Simulation summary

(NF3)(CF4) (P2_1/m, No. 11)
functional: r²SCAN+rVV10
ρ: 2.27 g/cc
decomposition energy (negative if stable): 5 meV per atom
cohesive energy of the solid: 3.42 eV per atom

strontium tin telluride Sr4SnTe5 (C2/m, No. 12)
functional: r²SCAN+rVV10
ρ: 5.08 g/cc
decomposition energy (negative if stable): 28 meV per atom
cohesive energy of the solid: 4.04 eV per atom

magnesium nickel germanide MgNi3Ge2 (P6mm, No. 183)
functional: DFT (PBEsol)
ρ: 6.82 g/cc
decomposition energy (negative if stable): 51 meV per atom
N(EF): 0.67 per eV per atom

Na-Cd-In compound NaCd9In4 (I4/mcm, No. 140)
functional: DFT (r2SCAN)
ρ: 7.00 g/cc
decomposition energy (negative if stable): 56 meV per atom
cohesive energy of the solid: 1.45 eV per atom
N(EF): 0.35 per eV per atom

scandium beryllium boride Sc3BeB5 (P-62m, No. 189)
functional: r²SCAN+rVV10
ρ: 3.46 g/cc
decomposition energy (negative if stable): 60 meV per atom
cohesive energy of the solid: 6.06 eV per atom
N(EF): 0.28 per eV per atom

La3Ga2AlCr2O12 (I-42d, No. 122)
functional: DFT (r2SCAN)
ρ: 5.82 g/cc
decomposition energy (negative if stable): 32 meV per atom
cohesive energy of the solid: 6.09 eV per atom

double perovskite neodymium magnesium titanate
functional: r²SCAN+rVV10
ρ: 6.42 g/cc
decomposition energy (negative if stable): -47 meV per atom

Mg3B2O2 (R-3m)
functional: r²SCAN+rVV10
ρ: 3.19 g/cc
decomposition energy (negative if stable): 64 meV per atom
cohesive energy of the solid: 5.14 eV per atom
N(EF): 0.09 per eV per atom

V2CH (I4_1/amd, No. 141)
functional: DFT (r2SCAN)
ρ: 5.63 g/cc
N(EF): 0.565 per eV per atom

hafnium pyrophosphate (P2_1, No. 4)
functional: DFT (r2SCAN)
ρ: 4.00 g/cc
decomposition energy (negative if stable): 18 meV per atom
cohesive energy of the solid: 6.17 eV per atom
experiment: HfP2O7 (Pa-3): density 4.278 g/cm³ (X-ray)

lutetium copper oxide LuCuO3 (Pbcm, No. 57)
functional: r²SCAN+U
ρ: 8.23 g/cc
decomposition energy (negative if stable): 50 meV per atom

tantalum chromium boride TaCrB2 (Amm2, No. 38)
functional: DFT (PBEsol)
ρ: 10.88 g/cc
decomposition energy (negative if stable): 85 meV per atom
N(EF): 0.56 per eV per atom

Rb7Th2PSe10 (Cm, No. 8)
functional: r²SCAN+rVV10
ρ: 4.53 g/cc
decomposition energy (negative if stable): 60 meV per atom
cohesive energy of the solid: 3.91 eV per atom

Ga-Bi compound Ga5Bi2 (R-3m, No. 166)
functional: r²SCAN+D4
ρ: 8.09 g/cc
decomposition energy (negative if stable): 155 meV per atom
N(EF): 0.41 per eV per atom

TiCu7 (Fm-3m)
functional: DFT (r2SCAN)
ρ: 8.37 g/cc
cohesive energy of the solid: 3.90 eV per atom
N(EF): 0.711 per eV per atom

Li2WN2 (P63/mmc)
functional: DFT (r2SCAN)
ρ: 8.61 g/cc
decomposition energy (negative if stable): 39 meV per atom
cohesive energy of the solid: 4.94 eV per atom

radium barium cerium arsenide RaBa3Ce4As8 (R-3m, No. 166)
functional: r²SCAN+rVV10
ρ: 6.01 g/cc
cohesive energy of the solid: 4.59 eV per atom

yttrium rhodium telluride YRhTe (F-43m, No. 216)
functional: DFT (r2SCAN)
ρ: 7.72 g/cc
decomposition energy (negative if stable): -36 meV per atom
cohesive energy of the solid: 5.19 eV per atom

yttrium aluminum silicide YAlSi (P-6m2, No. 187)
functional: DFT (r2SCAN)
ρ: 3.97 g/cc
decomposition energy (negative if stable): 7 meV per atom
cohesive energy of the solid: 4.79 eV per atom
N(EF): 0.12 per eV per atom

Li6BeO4 (Pmmn)
functional: DFT (r2SCAN)
ρ: 2.13 g/cc
decomposition energy (negative if stable): 13 meV per atom
cohesive energy of the solid: 4.40 eV per atom

Sr2GeI2 (C2/m, No. 12)
functional: DFT (r2SCAN)
ρ: 4.34 g/cc
decomposition energy (negative if stable): 44 meV per atom
cohesive energy of the solid: 3.42 eV per atom

OsPTe (P2_1/c, No. 14)
functional: r²SCAN+rVV10
ρ: 10.34 g/cc
cohesive energy of the solid: 5.32 eV per atom

lithium bismuthate (R-3, No. 148)
functional: DFT (r2SCAN)
ρ: 7.03 g/cc
decomposition energy (negative if stable): 45 meV per atom
cohesive energy of the solid: 3.75 eV per atom

mercury telluride HgTe9 (C2, No. 5)
functional: r²SCAN+rVV10
ρ: 6.66 g/cc
decomposition energy (negative if stable): 4 meV per atom
cohesive energy of the solid: 2.33 eV per atom

alpha-SnSe (Pnma)
functional: DFT (r2SCAN)
ρ: 5.85 g/cc
decomposition energy (negative if stable): 7 meV per atom
cohesive energy of the solid: 3.34 eV per atom
experiment: density 6.18 g/cm³ (orthorhombic), cohesive energy 619 kJ/mol (heats of formation)

Li-Cu-Sn compound Li2CuSn (F-43m, No. 216)
functional: DFT (r2SCAN)
ρ: 5.32 g/cc
decomposition energy (negative if stable): -11 meV per atom
cohesive energy of the solid: 2.91 eV per atom
N(EF): 0.25 per eV per atom

O3-NaRhO2 (R-3m)
functional: DFT (r2SCAN)
ρ: 6.11 g/cc
decomposition energy (negative if stable): -79 meV per atom
cohesive energy of the solid: 4.40 eV per atom

W5Mo4Re3C12 (P4/mmm)
functional: DFT (r2SCAN)
ρ: 11.46 g/cc
decomposition energy (negative if stable): 797 meV per atom
cohesive energy of the solid: 6.69 eV per atom
N(EF): 0.49 per eV per atom

Na-Ag-Tl compound NaAg2Tl (Pmma, No. 51)
functional: DFT (r2SCAN)
ρ: 7.94 g/cc
decomposition energy (negative if stable): 43 meV per atom
cohesive energy of the solid: 2.26 eV per atom
N(EF): 0.37 per eV per atom

ScAsSe3 (R3m, No. 160)
functional: vdW-DF-cx
ρ: 5.20 g/cc
decomposition energy (negative if stable): 26 meV per atom

Li4La5Se7 (P-3m1)
functional: r²SCAN+rVV10
ρ: 5.42 g/cc
decomposition energy (negative if stable): 18 meV per atom
cohesive energy of the solid: 4.84 eV per atom
N(EF): 0.42 per eV per atom

silica (R-3c, No. 167)
functional: DFT (r2SCAN)
ρ: 2.85 g/cc
decomposition energy (negative if stable): 38 meV per atom
cohesive energy of the solid: 6.43 eV per atom
experiment: SiO2 (amorphous, fused quartz fiber): density 2.2 g/cm³; SiO2 (α-quartz, P3221): cohesive energy 1859 kJ/mol (298 K, enthalpy of atomisation from thermochemical data)